1. hexagonal SrZrSi₃O₉ (P6̄c2): r2SCAN r.m.s. amplitude of thermal vibration of O along the c-axis at T = 298 K 0.100 Å, root mean square atomic displacement (O, ⊥ c, 298 K) 0.088 Å
2. RbSiH3 (P21/m): r2SCAN rms vibrational amplitude of Rb in the a direction at 298 K 0.178 Å, u_rms(Rb) along b at 298 K 0.175 Å, r.m.s. amplitude of thermal vibration of Rb along the c-axis at T = 298 K 0.177 Å, rms vibrational amplitude of Si in the a direction at 298 K 0.160 Å, u_rms(Si) along b at 298 K 0.179 Å, r.m.s. amplitude of thermal vibration of Si along the c-axis at T = 298 K 0.173 Å
3. tetragonal Mo₅B₃ (I4/mcm): r2SCAN r.m.s. amplitude of thermal vibration of Mo along the c-axis at T = 298 K 0.052 Å, root mean square atomic displacement (Mo, ⊥ c, 298 K) 0.050 Å, r.m.s. amplitude of thermal vibration of B along the c-axis at T = 298 K 0.073 Å, root mean square atomic displacement (B, ⊥ c, 298 K) 0.066 Å
4. orthorhombic BaCaMgAsP (Cmc2₁): r2SCAN+rVV10 rms vibrational amplitude of P in the a direction at 298 K 0.082 Å, u_rms(P) along b at 298 K 0.095 Å, r.m.s. amplitude of thermal vibration of P along the c-axis at T = 298 K 0.123 Å
5. trigonal In₂TeO₆ (P321): r2SCAN r.m.s. amplitude of thermal vibration of In along the c-axis at T = 298 K 0.066 Å, root mean square atomic displacement (In, ⊥ c, 298 K) 0.064 Å, r.m.s. amplitude of thermal vibration of Te along the c-axis at T = 298 K 0.060 Å, root mean square atomic displacement (Te, ⊥ c, 298 K) 0.054 Å, r.m.s. amplitude of thermal vibration of O along the c-axis at T = 298 K 0.083 Å, root mean square atomic displacement (O, ⊥ c, 298 K) 0.077 Å
6. orthorhombic NiPtO₄ (Cmmm): r2SCAN+U rms vibrational amplitude of Ni in the a direction at 298 K 0.058 Å, u_rms(Ni) along b at 298 K 0.067 Å, r.m.s. amplitude of thermal vibration of Ni along the c-axis at T = 298 K 0.053 Å, rms vibrational amplitude of Pt in the a direction at 298 K 0.050 Å, u_rms(Pt) along b at 298 K 0.054 Å, r.m.s. amplitude of thermal vibration of Pt along the c-axis at T = 298 K 0.044 Å
7. monoclinic CoTeO₄ (P2/m): r2SCAN+U+rVV10 rms vibrational amplitude of O in the a direction at 298 K 0.110 Å, u_rms(O) along b at 298 K 0.075 Å, r.m.s. amplitude of thermal vibration of O along the c-axis at T = 298 K 0.082 Å
8. orthorhombic Ca₂Ga₂O₅ (Ima2): r2SCAN rms vibrational amplitude of Ca in the a direction at 298 K 0.073 Å, u_rms(Ca) along b at 298 K 0.079 Å, r.m.s. amplitude of thermal vibration of Ca along the c-axis at T = 298 K 0.094 Å, rms vibrational amplitude of Ga in the a direction at 298 K 0.078 Å, u_rms(Ga) along b at 298 K 0.063 Å, r.m.s. amplitude of thermal vibration of Ga along the c-axis at T = 298 K 0.065 Å
9. orthorhombic FeAsO₄ (Imma): r2SCAN+U rms vibrational amplitude of O in the a direction at 298 K 0.098 Å, u_rms(O) along b at 298 K 0.083 Å, r.m.s. amplitude of thermal vibration of O along the c-axis at T = 298 K 0.087 Å
10. trigonal BaSnV₂O₈ (P3̄): r2SCAN r.m.s. amplitude of thermal vibration of Ba along the c-axis at T = 298 K 0.091 Å, root mean square atomic displacement (Ba, ⊥ c, 298 K) 0.165 Å, r.m.s. amplitude of thermal vibration of Sn along the c-axis at T = 298 K 0.092 Å, root mean square atomic displacement (Sn, ⊥ c, 298 K) 0.086 Å, r.m.s. amplitude of thermal vibration of V along the c-axis at T = 298 K 0.089 Å, root mean square atomic displacement (V, ⊥ c, 298 K) 0.092 Å
11. SrRu2O6 (P-31m): r2SCAN r.m.s. amplitude of thermal vibration of Sr along the c-axis at T = 298 K 0.079 Å, root mean square atomic displacement (Sr, ⊥ c, 298 K) 0.097 Å, r.m.s. amplitude of thermal vibration of Ru along the c-axis at T = 298 K 0.081 Å, root mean square atomic displacement (Ru, ⊥ c, 298 K) 0.065 Å, r.m.s. amplitude of thermal vibration of O along the c-axis at T = 298 K 0.100 Å, root mean square atomic displacement (O, ⊥ c, 298 K) 0.089 Å
12. tetragonal MgZrPt₂Bi₂ (I4̄2d): r2SCAN r.m.s. amplitude of thermal vibration of Mg along the c-axis at T = 298 K 0.100 Å, root mean square atomic displacement (Mg, ⊥ c, 298 K) 0.105 Å, r.m.s. amplitude of thermal vibration of Zr along the c-axis at T = 298 K 0.071 Å, root mean square atomic displacement (Zr, ⊥ c, 298 K) 0.070 Å, r.m.s. amplitude of thermal vibration of Pt along the c-axis at T = 298 K 0.079 Å, root mean square atomic displacement (Pt, ⊥ c, 298 K) 0.078 Å
13. orthorhombic K₂GdF₅ (Pnma): r2SCAN rms vibrational amplitude of K in the a direction at 298 K 0.121 Å, u_rms(K) along b at 298 K 0.126 Å, r.m.s. amplitude of thermal vibration of K along the c-axis at T = 298 K 0.131 Å, rms vibrational amplitude of Gd in the a direction at 298 K 0.101 Å, u_rms(Gd) along b at 298 K 0.078 Å, r.m.s. amplitude of thermal vibration of Gd along the c-axis at T = 298 K 0.095 Å
14. Sr5(AsO4)3Cl (P63/m): r2SCAN r.m.s. amplitude of thermal vibration of Cl along the c-axis at T = 298 K 0.151 Å, root mean square atomic displacement (Cl, ⊥ c, 298 K) 0.120 Å
15. monoclinic Ca₂MgRuO₆ (P2₁/c): r2SCAN rms vibrational amplitude of Ru in the a direction at 298 K 0.057 Å, u_rms(Ru) along b at 298 K 0.057 Å, r.m.s. amplitude of thermal vibration of Ru along the c-axis at T = 298 K 0.055 Å, rms vibrational amplitude of O in the a direction at 298 K 0.082 Å, u_rms(O) along b at 298 K 0.081 Å, r.m.s. amplitude of thermal vibration of O along the c-axis at T = 298 K 0.082 Å
16. tetragonal DyVO₄ (I4₁/a): r2SCAN r.m.s. amplitude of thermal vibration of Dy along the c-axis at T = 298 K 0.062 Å, root mean square atomic displacement (Dy, ⊥ c, 298 K) 0.066 Å, r.m.s. amplitude of thermal vibration of V along the c-axis at T = 298 K 0.069 Å, root mean square atomic displacement (V, ⊥ c, 298 K) 0.058 Å, r.m.s. amplitude of thermal vibration of O along the c-axis at T = 298 K 0.082 Å, root mean square atomic displacement (O, ⊥ c, 298 K) 0.082 Å
17. monoclinic La₂CoGeO₆ (P2₁/c): r2SCAN+U rms vibrational amplitude of Ge in the a direction at 298 K 0.056 Å, u_rms(Ge) along b at 298 K 0.057 Å, r.m.s. amplitude of thermal vibration of Ge along the c-axis at T = 298 K 0.056 Å, rms vibrational amplitude of O in the a direction at 298 K 0.081 Å, u_rms(O) along b at 298 K 0.086 Å, r.m.s. amplitude of thermal vibration of O along the c-axis at T = 298 K 0.082 Å
18. rhombohedral PbSb₂Te₄ (R3̄m): r2SCAN+rVV10 r.m.s. amplitude of thermal vibration of Pb along the c-axis at T = 298 K 0.132 Å, root mean square atomic displacement (Pb, ⊥ c, 298 K) 0.114 Å, r.m.s. amplitude of thermal vibration of Sb along the c-axis at T = 298 K 0.134 Å, root mean square atomic displacement (Sb, ⊥ c, 298 K) 0.116 Å, r.m.s. amplitude of thermal vibration of Te along the c-axis at T = 298 K 0.112 Å, root mean square atomic displacement (Te, ⊥ c, 298 K) 0.101 Å
19. CsSbO(OH)4 (P-1): r2SCAN rms vibrational amplitude of O in the a direction at 298 K 0.159 Å, u_rms(O) along b at 298 K 0.156 Å, r.m.s. amplitude of thermal vibration of O along the c-axis at T = 298 K 0.135 Å, rms vibrational amplitude of H in the a direction at 298 K 0.185 Å, u_rms(H) along b at 298 K 0.185 Å, r.m.s. amplitude of thermal vibration of H along the c-axis at T = 298 K 0.170 Å
20. SrGa2Se4 (Cccm): r2SCAN+rVV10 rms vibrational amplitude of Sr in the a direction at 298 K 0.135 Å, u_rms(Sr) along b at 298 K 0.109 Å, r.m.s. amplitude of thermal vibration of Sr along the c-axis at T = 298 K 0.108 Å, rms vibrational amplitude of Ga in the a direction at 298 K 0.086 Å, u_rms(Ga) along b at 298 K 0.112 Å, r.m.s. amplitude of thermal vibration of Ga along the c-axis at T = 298 K 0.114 Å
21. orthorhombic HoCoGe (Pnma): r2SCAN rms vibrational amplitude of Ho in the a direction at 298 K 0.074 Å, u_rms(Ho) along b at 298 K 0.074 Å, r.m.s. amplitude of thermal vibration of Ho along the c-axis at T = 298 K 0.077 Å, rms vibrational amplitude of Co in the a direction at 298 K 0.084 Å, u_rms(Co) along b at 298 K 0.077 Å, r.m.s. amplitude of thermal vibration of Co along the c-axis at T = 298 K 0.080 Å
22. orthorhombic HfGeS₃ (Pnma): r2SCAN+rVV10 rms vibrational amplitude of Hf in the a direction at 298 K 0.125 Å, u_rms(Hf) along b at 298 K 0.079 Å, r.m.s. amplitude of thermal vibration of Hf along the c-axis at T = 298 K 0.116 Å, rms vibrational amplitude of Ge in the a direction at 298 K 0.161 Å, u_rms(Ge) along b at 298 K 0.133 Å, r.m.s. amplitude of thermal vibration of Ge along the c-axis at T = 298 K 0.189 Å
23. rhombohedral SrBiO₃ (R3): r2SCAN r.m.s. amplitude of thermal vibration of Sr along the c-axis at T = 298 K 0.096 Å, root mean square atomic displacement (Sr, ⊥ c, 298 K) 0.093 Å, r.m.s. amplitude of thermal vibration of Bi along the c-axis at T = 298 K 0.086 Å, root mean square atomic displacement (Bi, ⊥ c, 298 K) 0.075 Å, r.m.s. amplitude of thermal vibration of O along the c-axis at T = 298 K 0.113 Å, root mean square atomic displacement (O, ⊥ c, 298 K) 0.107 Å
24. orthorhombic SrCaSi (Pnma): r2SCAN rms vibrational amplitude of Sr in the a direction at 298 K 0.113 Å, u_rms(Sr) along b at 298 K 0.125 Å, r.m.s. amplitude of thermal vibration of Sr along the c-axis at T = 298 K 0.116 Å, rms vibrational amplitude of Ca in the a direction at 298 K 0.114 Å, u_rms(Ca) along b at 298 K 0.101 Å, r.m.s. amplitude of thermal vibration of Ca along the c-axis at T = 298 K 0.107 Å